We ran DFT-r2SCAN on KCa(OH)<sub>3</sub> (P1) and found that its enthalpy of formation is -1.8 eV atom⁻¹.
When CsNaO (Cmcm) is calculated with DFT-r2SCAN, the enthalpy of formation is -1.0 eV atom⁻¹.
We ran r²SCAN+rVV10 on NbSBr (P2<sub>1</sub>/m) and found that its enthalpy of formation is -1.2 eV atom⁻¹.
When Ti5Ni4In (P4/m) is calculated with DFT-r2SCAN, the enthalpy of formation is -0.4 eV atom⁻¹.
When Li7Al (Fm-3m) is calculated with DFT-PBE, the enthalpy of formation is 0.0 eV atom⁻¹.
When BeF2 (I4/mcm) is calculated with DFT-HSE06, the enthalpy of formation is -3.2 eV atom⁻¹. In the lab, BeF2 (phase not stated) shows a formation enthalpy of -1051.9 kJ/mol (298 K).
We ran DFT-r2SCAN on Na<sub>2</sub>C<sub>3</sub>O<sub>7</sub> (C2) and found that its enthalpy of formation is -1.6 eV atom⁻¹.
We ran r²SCAN+rVV10 on ScInSe<sub>2</sub> (R-3m) and found that its enthalpy of formation is -1.4 eV atom⁻¹.